DFT-PBEsol gives Cd3Hg3S4Te2 (P3m1, #156) a formation energy from the elements of -0.32 eV atom⁻¹.
PET-OMat-S (machine-learned potential) predicts that Sr2Rh2GeSi (P4mm, #99) has a volume of 24.9 Å3/atom.
DFT-PBEsol gives Fe8InGaAl6 (Fmmm) (no spin) a volume of 12.0 Å3/atom.
DFT (LDA) gives PtVGeSi (P4mm, #99) (keeping the PtNiGeSi lattice) a computed band gap of 0.00 eV.